First-principles data

Q: What does rev-vdW-DF2//r2SCAN+rVV10 give for the reaction Ru(PhEt)(Et-chd) → Ru(PhEt)* + Et-chd* (Ru(PhEt)(Et-chd) = (1-ethyl-1,4-cyclohexadiene)(ethylbenzene)ruthenium) at a full inhibitor layer of bis(dimethylamino)dimethylsilane (bound by SiMe2(NMe2)2 → SiC6H17N2* + ½ H2; 1.9 per nm²) on bare Ru(0001) (1.57 nm² cell) (remark: not checked against measurements; a spectator ligand has slipped on or left its metal; the inhibitors move aside, over an unknown barrier)?
A: The reaction energy (from the separated reactants to the adsorbed products) is -0.14 eV.